Calculated properties

We ran DFT-PBEsol on CoMn2TiO6 (space group R3, no. 146) (remark: doubtful: the moment doesn't fit the electron count, so bands are partly filled on this k-mesh) and found that its maximum local spin moment is 3.548 μB.
We ran DFT (r2SCAN) on VAl4O7 (space group Cmcm) and found that its maximum local spin moment is 2.405 μB.
When a neutral native lanthanum interstitial in La6IrO12 (space group R-3, no. 148) (supercell of 38 atoms) is calculated with r2SCAN+D3(BJ)-ATM (remark: doubtful: the run may have ended in a false, metastable or unconverged electronic or spin state), the maximum local spin moment is 0.892 μB.
When the (100) facet of NaLi2CrO4 (space group I-42m, no. 121) (7.5 Å thick layer) is calculated with HISS, the maximum local spin moment is 0.915 μB.
When a (110) film of Cs2NaTiCl6 (approximately 11 Å thick, with Br on the outermost Cl sites) is calculated with hybrid DFT (HSE06), the maximum local spin moment is 0.881 μB.
We ran PBEsol+SOC on NpBr3 (space group P63/m, no. 176) and found that its maximum local spin moment is 3.640 μB and its largest single-atom μ_orb (magnitude) is 4.688 μB.
When PuI3 (space group Cmcm, no. 63) is calculated with optPBE-vdW, the maximum local spin moment is 5.139 μB.
We ran DFT (r2SCAN) on the (100) facet of BaTiNiAs2 (space group I-4m2, no. 119) (8.0 Å thick layer) and found that its maximum local spin moment is 0.737 μB.